First-principles data

| crystal | space group | functional | average net Bader charge per Ca atom [e] | average net Bader charge per Pd atom [e] | average net Bader charge per Si atom [e] | average net Bader charge per B atom [e] |
|---|---|---|---|---|---|---|
| rhombohedral Ca2Pd6SiB | R-3m, No. 166 | r2SCAN meta-GGA | 1.44 | -0.57 | 0.41 | 0.11 |